First-principles data

chalcopyrite CdGeP2(110) slab (space group I-42d), against: InP by r²SCAN+rVV10 → IE (semilocal DFT) 5.35 eV, depth of the conduction band minimum below the vacuum level in semilocal DFT 4.05 eV; vs observed: CdGeP2 (chalcopyrite, I-42d): electron affinity 3.98 eV
MnPd2 (space group Pnma) by r2SCAN → particle elongation (Gibbs–Wulff construction) 1.01, Wulff shape flatness 1.013, Wulff area ratio A_{hkl}/A_total for the dominant form 31 %, area-averaged γ of the equilibrium crystal shape (ECS) 1.63 J/m², E_f of a 5 nm nanoparticle -0.261 eV per atom, sphericity of the Wulff shape 0.94